Calculated properties

When splitting of chemisorbed AlF2I into adsorbed AlFI and a fluorine adatom on Al-terminated Ni2Al3(10-11) is calculated with rev-vdW-DF2, the length of the breaking Al-F bond in the transition state is 3.41 Å, the TS imaginary mode frequency with a frozen slab (absolute value) is 44 cm⁻¹, the net Bader charge of the adsorbate at the transition state is -1.56 e and the ZPE difference between transition state and initial state is -0.02 eV.